First-principles data

formula	space group	method	result
Cr2N	P63/mmc	r2SCAN-L	density of states within about 0.2 eV of the Fermi level 1.059 states/eV per atom
rhombohedral Pb2Zn3S3Se2	R3m	HISS+SOC	electron effective mass 0.93 electron masses